When a neutral vacancy in fcc palladium (27-atom cell, from the pure elements) is calculated with RPBE (remark: doubtful: it includes the strain energy of another functional's geometry), the formation energy is 0.87 eV. In the lab, Pd (fcc, Fm-3m) shows a vacancy formation energy of 1.85 eV. When a neutral Si vacancy (site 12 of 13) in SnSi13 [Cm] (42-atom cell, Sn-rich) is calculated with DFT (LDA) (remark: doubtful: it includes the strain energy of another functional's geometry), the formation energy is 3.82 eV. When an isolated sheet of ε-molybdenum(VI) oxide (2 layers) is calculated with rev-vdW-DF2, the ionization energy is 8.68 eV. In the lab, MoO3 (Pnma) shows an ionisation energy of 9.5 eV. We ran SevenNet-l3i5 (machine-learned potential) on AgCuO4 [Imma] (remark: doubtful: it relaxed to a cell whose proportions differ from the given one's by over 8%) and found that its formation energy is 0.19 eV/atom. We ran SevenNet-0 (machine-learned potential) on the (110) face of Heusler Co₂MnSi [#225] (3.9 Å film) and found that its surface energy is 1.85 J/m2. We ran DFT (LDA) on the (112̄0) face of C₂WZr [#187] (6.2 Å film) and found that its work function is 3.47 eV. When Co₆Fe₄MnNi₅ [#69] is calculated with MEAM (force field), the shear modulus (Hill average) is 80.42 GPa, the Young's modulus (Hill average) is 212.7 GPa, the highest zone-centre vibration of the computed cell is 309.0 cm⁻¹, the Poisson's ratio (Hill average) is 0.323, the longitudinal speed of sound in a polycrystal is 6.014 km/s and the transverse speed of sound in a polycrystal is 3.077 km/s. When the (101̄1) face of t-tellurium (5.3 Å film) is calculated with DFT-PBEsol, the mean distance to the nearest neighbour is 2.775 Å, the distance between the film's outermost nuclei is 3.704 Å and the shortest distance between two atoms is 2.706 Å. We ran DFT (r2SCAN) on GeHfO₈TiZr [#6] and found that its mean distance from Ti to its 5 nearest neighbours is 1.911 Å and its mean distance from Hf to its 5 nearest neighbours is 2.005 Å. When a sheet of Janus SnSSe [P3m1] (1 layer) is calculated with PET-OMat-S (machine-learned potential) (remark: doubtful: it includes the strain energy of another functional's geometry), the formation energy is -0.35 eV/atom. When Ge-site Al (site 5 of 7) in ordered Si₀.₁₂₅Ge₀.₈₇₅ [#156] (1 in 28) is calculated with DFT-PBE (remark: doubtful: it includes the strain energy of another functional's geometry), the substitution energy is 0.16 eV. When the (0001) face of Pt₂Si₃ [#194] (6.1 Å film) is calculated with MACE-MPA-0 (machine-learned potential), the surface energy is 1.38 J/m2. When the (112̄0) face of ordered Cd₀.₅Zn₀.₅S₀.₇₅Te₀.₂₅ [#156] (4.0 Å film) is calculated with DFT-PBEsol, the surface energy is 0.20 J/m2. We ran hybrid DFT (HSE06) on KZnBi [P4/nmm] and found that its calculated gap between filled and empty levels is 0.000 eV. We ran PET-OMAD-S (machine-learned potential) on Al₃InN₆Sc₂ [#8] and found that its shear modulus (Hill average) is 131.2 GPa, its Young's modulus (Hill average) is 321.7 GPa, its highest zone-centre vibration of the computed cell is 736.8 cm⁻¹ and its energy of mixing from Sc5InN6 and Al5InN6 in the C2/m structure is 83.64 meV/atom. We ran DFT (r2SCAN) on Cd₂Th [#191] and found that its volume is 25.5 Å³/atom. When PtPdGe2 [Pmn21] is calculated with DFT-PBEsol, the volume is 16.0 Å³/atom. We ran PBE+D3(BJ) on 1T'-molybdenum ditelluride and found that its mean spacing of the layers is 6.609 Å. When the (010) surface of Hf3Zr3SiC2N3 [Cm] (10.0 Å film) is calculated with PET-OMAD-S (machine-learned potential), the surface energy is 3.22 J/m2. We ran PBEsol+D3(BJ) on Cd-site In in CdSTe₅Zn₅ [#156] (1 in 4) (remark: doubtful: the moment doesn't fit the electron count, so bands are partly filled on this k-mesh) and found that its net spin moment of the cell is 0.574 μB and its largest spin moment on one atom is 0.068 μB. We ran DFT-PBE on GeSb₂Se₂SnTe₃ [#8] and found that its mean distance from Te to its 4 nearest neighbours is 3.036 Å and its mean distance from Se to its 4 nearest neighbours is 2.938 Å. We ran DFT-PBEsol on the (100) face of BCLa [#107] (9.9 Å film) and found that its ionization energy is 2.20 eV. When the (112̄0) face of MoN₂Nb [#187] (7.3 Å film) is calculated with DFT-PBE, the work function is 3.76 eV. When the (11-20) surface of Al2NP [R3m] (5.2 Å film) is calculated with PBE+D3(BJ), the calculated band gap is 0.80 eV.